## clean Ru(0001), reaction [C4H9S]* + Hf(NEtMe)4 → NEtMe* + [C4H9S]Hf(NEtMe)3 (Hf(NEtMe)4 = tetrakis(ethylmethylamido)hafnium) at a full inhibitor layer of butanethiol (bound by BuSH → C4H9S* + ½ H2; 5.7 per nm²), less one molecule per cell,, at a gas pressure of 10 Pa, in a 1.57 nm² simulation cell
transition-state theory on optB88-vdW//r²SCAN+rVV10 results
remark: not checked against measurements; from a constrained structure, not a true saddle; with estimated vibrations
log10 k_fwd (k_fwd in s⁻¹, adsorbed reactant) at 250 °C: -43.7

## the gas-phase silylation Al(N(CH3)2)3 + SiH4 → Al(N(CH3)2)2(SiH3) + HN(CH3)2
PBE0-D3(BJ)//ωB97X-D3(BJ) results
remark: not checked against measurements
ΔH of reaction at 298 K: 60.4 kJ/mol

## m-HfO2, vacancy–carbon complex (V_O–C_O), ground-state structure at each charge state q
hybrid DFT (HSE06) results
remark: not checked against measurements
charge-state -1 relaxation volume, Fermi level pinned to the valence band edge: 4.7 Å^3
V_rel (q = -1, EF = CBM): 4.7 Å^3

## alpha-quartz SiO2, hydrogen interstitial (H_i)
r²SCAN with HSE06 band edges results
most positive stable charge: 1 e
minimum stable charge state: -1 e

## diamond cubic Si in Fd-3m, Sn on Si's site next to interstitial N, charge +1, atom: N with 3 Si at 1.71 to 1.76 Å, part of the defect
HSE06 ΔSCF on r²SCAN geometries results
remark: such values missed their lab check; one k-point can split like atoms by about 0.3 eV
ΔEB(N 1s) relative to N_Si (q = -1): 0.58 eV

## Ti(OiPr)4 adsorbed on 4H-SiC(0001), with one OH on each top Si atom, coverage 0.56 per nm², intact
r²SCAN+rVV10 results
remark: an idealized termination
net Bader charge of the adsorbate: 0.06 e
vacuum level shift ΔE_vac due to adsorption: -0.80 eV

## midpoint configuration between AbC AcB and AbC BaC in antiparallel-stacked bilayer PtS2, anions in capital letters, lowest plane first, electric field D/ε0 applied along the stacking axis, positive bottom to top, atoms not allowed to move
rev-vdW-DF2 results
remark: not checked against measurements
stacking energy ΔE_stack relative to the AbC AcB registry (applied out-of-plane field 2 V/nm): 26.42 meV per unit cell

## the gas-phase dissociative electron attachment e⁻ + RuCl(CO)4 → Ru(CO)4 + Cl⁻
r²SCAN-D4//ωB97X-D3(BJ) results
remark: not checked against measurements
thermochemical threshold at 0 K: -0.68 eV